formula & space group & theory & result \\
\hline
matlockite-type BiOI & - & r²SCAN & optical dielectric constant calculated with r2SCAN 6.99 \\
MoRbO$_2$F$_3$ & Imma, orthorhombic & r²SCAN+rVV10 & magnetic moment per atom 0.00 μB per atom \\
GaPtMg & F-43m, cubic & r²SCAN & ΔE$_f$ -0.69 eV atom⁻¹ \\
KP$_2$N$_3$F$_2$ & P31m, trigonal & HSE06 & computed minimum direct band gap 7.07 eV \\